Calculated properties

[r2SCAN] Fe4Ni15Ru (P4/mmm): formation energy = -0.08 eV/atom
[r2SCAN] delafossite CuO2Sm: formation energy = -2.50 eV/atom
[r²SCAN+U] O6Sr2TaV (P21/c): formation energy = -3.25 eV/atom
[r2SCAN] P5SeY6 (C2/m): formation energy = -1.96 eV/atom
[r²SCAN+rVV10] CClU (C2/m): formation energy = -1.21 eV/atom
[r2SCAN] IrZn7 (Fm-3m): formation energy = -0.12 eV/atom
[r2SCAN] AgCuIn10S16 (P-4m2): formation energy = -0.73 eV/atom
[r2SCAN] BiTi2 (I4/mmm): formation energy = -0.19 eV/atom
[r²SCAN+rVV10] AsSe2Sn4Te (P2/m): formation energy = -0.27 eV/atom
[r²SCAN+rVV10] Rb3VS3 (P21/c): formation energy = -1.36 eV/atom
[r²SCAN+U] Cr2F6Sr (C2/m): formation energy = -3.16 eV/atom
[r2SCAN] La8PdSn2 (C2/m): formation energy = -0.52 eV/atom
[r²SCAN+U] Na6NiF8 (Fm-3m): formation energy = -2.85 eV/atom
[r²SCAN+U+rVV10] CoPd2O6 (P-31m): formation energy = -0.60 eV/atom
[r²SCAN+rVV10] Rb2Te6UY2 (C2/m): formation energy = -1.46 eV/atom
[r2SCAN] CuP2Y (Fmm2): formation energy = -0.99 eV/atom